Computed values

## H_i in the interfacial region of Si₄O₅N₂ on Si(001), 1.3 Å into the Si from interface 1, bonded to 1 Si at charge +1, bonded to 1 Si at charge -1
r2SCAN results
remark: one site in one model; includes a wider rearrangement of the stack; not converged with the cell's size; its depth differs with its charge; the same calculation in HSE06 missed its lab check
transition level above valence band of Si (+1/-1): 0.24 eV

## regular Si-Si bond with added NH near the interface of nitrided SiO2 on Si(001), at a depth of 1.2 Å in the Si from interface 1
HSE06 results
remark: one site in one model; a metastable level; a lower structure may be missing; this method missed its lab check
transition level above valence band of Si (-1/-2): 0.97 eV

## interstitial H near the interface of Hf0.5Zr0.5O2/SiO2 on Si(001), 1.4 Å into the amorphous Hf0.5Zr0.5O2 from interface 3, the second interface of SiO2 with Hf0.5Zr0.5O2, bonded to 1 O at charge +1, bonded to 1 Hf + 1 Zr at charge -1
TASK results
remark: one site in one model; not converged with the cell's size; the same calculation in HSE06 missed its lab check
transition level above valence band of Si (+1/-1): 0.17 eV

## an O vacancy near the interface of HfO2/SiO2 on Si(110), 1.5 Å into the amorphous HfO2 from interface 2, the first interface of SiO2 with HfO2, at a site bonded to 3 Hf
r2SCAN results
remark: one site in one model; the same calculation in HSE06 missed its lab check
transition level above valence band of Si (+1/0): 0.56 eV

## H_i in the interfacial region of HfO₂ on Si(001), 7.9 Å into the Si from interface 2, the lower (001) face of Si against HfO2, bonded to 2 Si at charge +1, bonded to 1 Si at charge -1
TASK results
remark: one site in one model; a metastable level in HSE06; the same calculation in HSE06 missed its lab check
transition level above valence band of Si (0/-1): 0.63 eV

## twofold-coordinated N with a dangling bond (bonded to two Si) near the Si₃N₄/Si(001) interface, at a depth of 0.1 Å in the Si from interface 2
TASK results
remark: one site in one model; one charge is only metastable; the same calculation in HSE06 failed its lab check
transition level above valence band of Si (0/-1): -0.05 eV

## Si dangling bond back-bonded to three Si atoms near the Al₂O₃/Si(001) interface, distance from interface 2 0.6 Å, within Si, underside (001) face adjoining Al₂O₃
HISS results
remark: one site in one model; the same calculation in HSE06 failed its lab check
transition level above valence band of Si (+1/0): 0.13 eV
transition level above valence band of Si (0/-1): 1.11 eV

## V_O near the interfaces of a ZrO₂/SiO₂ bilayer on Si(001), a-SiO₂ on the top Si(001) face, 2.2 Å into the SiO₂ from interface 1, site coordination 2 Si
HSE06 results
remark: one site in one model; one charge is only metastable; not converged with the cell's size; this method missed its lab check
transition level above valence band of Si (+1/0): -0.96 eV
transition level below conduction band of Si (+1/0): 2.08 eV
transition level above valence band of amorphous SiO2 (+1/0): 2.83 eV
transition level below conduction band of amorphous SiO2 (+1/0): 4.64 eV
transition level above valence band of amorphous ZrO2 (+1/0): 2.13 eV
transition level below conduction band of amorphous ZrO2 (+1/0): 2.93 eV